Simulation summary

formula	symmetry	system	functional	result
beryllium indium sulfide BeIn$_2$S$_4$	No. 7	cadmium-on-indium substitution	the study of a defect (r2SCAN+rVV10, against HSE06's band edges, with one trapped carrier's self-interaction removed)	defect's formation energy in mid-gap, under the growth that favours it 0.67 eV
YCoGe2	Cmcm	(131) surface	DFT (r2SCAN)	adsorption energy of whole CH4 in r2SCAN -0.19 eV
In$_8$BeZn$_5$PbSe$_{20}$	No. 82	-	r2SCAN+rVV10	bulk modulus 40 GPa
fluorite-type In$_2$Pt	-	-	DFT (r2SCAN)	energy of formation -0.61 eV/atom
K$_8$H$_3$O	No. 129	-	r2SCAN+rVV10	net moment 0.03 μB/atom
C40 Al$_2$W	-	-	hybrid DFT (HSE06)	energy of formation -0.01 eV/atom
magnesium chromium nitride MgCrN$_2$	No. 194	-	DFT (r2SCAN)	volume 8.7 Å³/atom
Ba-Pt compound BaPt$_5$	No. 191	(11$\bar{2}$0) face	DFT (r2SCAN)	surface energy 1.50 J/m2
Sc-Mn-Co compound Sc$_2$MnCo$_3$	No. 166	-	DFT (r2SCAN)	volume 14.4 Å³/atom
IrPt$_3$CsTe$_2$S$_6$	No. 164	-	r2SCAN+rVV10	net moment 0.00 μB/atom
zirconium telluride Zr$_2$Te	No. 129	-	r2SCAN+rVV10	shear modulus 39 GPa; Young's modulus 98 GPa
Li-Ta-Ru compound LiTa$_3$Ru$_4$	No. 139	-	DFT (r2SCAN)	shear modulus 120 GPa; Young's modulus 309 GPa